First-principles data

Within r2SCAN meta-GGA, Zn-site Ge with added H close to the a-HfO2/a-InGaZn4O7 interface (at a depth of 1.7 Å in amorphous InGaZn4O7 from interface 1) (remark: one site in one model; shallow levels aren't counted) is found to have an equilibrium charge state over the entire bandgap of amorphous InGaZn4O7 of 3 e.